Calculated properties

We ran optB88-vdW//rev-vdW-DF2 on CO(ads) on Mo(321) (remark: the same calculation in rev-vdW-DF2 missed its lab check on binding energies) and found that its harmonic Gibbs free energy of adsorption at 10 Pa and 200 °C is -0.97 eV, its harmonic Gibbs free energy of adsorption at 10 Pa and 300 °C is -0.73 eV and its harmonic Gibbs free energy of adsorption at 10 Pa and 400 °C is -0.50 eV.
When gaseous Si(vinyl)Cl (name: chloro(vinyl)silicon) is calculated with binary-encounter-Bethe (BEB) theory on Hartree-Fock orbitals with an ωB97M-V threshold (remark: not checked against measurements), the total electron impact ionisation cross-section at 10 eV is 0.248 Å², the total electron impact ionisation cross-section at 12 eV is 0.844 Å², the total electron impact ionisation cross-section at 15 eV is 2.32 Å², the total electron impact ionisation cross-section at 20 eV is 4.93 Å², the total electron impact ionisation cross-section at 30 eV is 8.44 Å² and the total electron impact ionisation cross-section at 50 eV is 11.0 Å².
When the aqueous cleavage of the Ge-O bond of Ge(OH)F2-OGe(OH)3 (a cluster model of GeO2) by HF2⁻ (3 further explicit waters, etchant at 1 mol/L, associative path) is calculated with LC-ωPBE-D3(BJ)/SMD//B3LYP-D4 (remark: this method missed its lab check; the change with temperature is unreliable), the log10 of the Eyring rate constant per bond (s⁻¹) at 80 °C and 1 M etchant is 7.2.
When silicon–fluorine bond scission in Si(OH)3-F on reaction with OH⁻ under aqueous conditions (explicit solvation by 3 further H2O, 1 mol dm⁻³ etchant, by an associative mechanism) is calculated with PBE0-D3(BJ)/SMD//B3LYP-D4 (remark: this method missed its lab check), the free energy of the pre-reaction complex with respect to the isolated reactants at 25 °C is -27.3 kJ/mol, the Gibbs free energy of the first transition state (Si-O bond formation and 2 H transfers) relative to the separated reactants at 25 °C is 23.6 kJ/mol, the Gibbs free energy change for forming the intermediate adduct from the separated reactants at 25 °C is -15.0 kJ/mol, the ΔG(isolated reactants → transition state 2) for cleavage of the Si–F bond at 25 °C is -4.4 kJ/mol and the Gibbs free energy change from the separated reactants to the product complex at 25 °C is -43.4 kJ/mol.
When one Sb atom on a defect-free, freestanding hexagonal SiO2 bilayer is calculated with RPBE on r²SCAN+rVV10 geometries (remark: the same calculation in r2SCAN+rVV10 missed its lab check), the adsorption energy at the most stable site, relative to the isolated atom (positive = bound) is -0.11 eV.
When the reaction GaCl(OH)⁺(g) → Ga(OH)(g) + Cl⁺(g) is calculated with ωB97M-V//ωB97X-D3(BJ) (remark: not checked against measurements), the 0 K dissociation energy is 7.10 eV.
When hexagonal Zr5CuSb3 (space group P63/mcm, #193) (after r2SCAN structural relaxation) is calculated with r²SCAN + Boltzmann transport with a constant mean free path (remark: not checked against measurements), the relative resistivity change in a transverse magnetic field (orbital effect, averaged over three axes, B times mean free path of 100 T nm) is 3.1 %, the relative resistivity change in a transverse magnetic field (orbital effect, averaged over three axes, B times mean free path of 1000 T nm) is 61 %, the orbital Δρ_∥/ρ_0 averaged over three axes at Bℓ = 100 T·nm is 1.6 % and the orbital Δρ_∥/ρ_0 averaged over three axes at Bℓ = 1000 T·nm is 24 %.
We ran PBE0-D3(BJ)/SMD//B3LYP-D4 on the aqueous cleavage of the Si-N bond of SiF3-NHSiH3 (a cluster model of silicon nitride) by water (helped by H2SO4) (3 further explicit waters, etchant at 1 mol/L, its parts already together, associative path) (remark: this method missed its lab check) and found that its free energy of the pre-reaction complex with respect to the isolated reactants at 25 °C is 27.1 kJ/mol, its ΔG_TS1 relative to the sum of the isolated reactants (Si–O bond making, T = 25 °C) is 48.1 kJ/mol, its ΔG(INT1, adduct) at 25 °C relative to separated reactants is 20.6 kJ/mol, its G_rel of the 2nd TS (H transfer, 25 °C, reference: reactants at infinite separation) is 22.6 kJ/mol, its Gibbs energy ΔG of the 2nd intermediate (addition complex) relative to the infinitely separated reactants at 25 °C is 17.0 kJ/mol and its Gibbs energy ΔG of transition state 3 (silicon–oxygen bond formation) at 25 °C with respect to the reactants at infinite separation is 25.4 kJ/mol.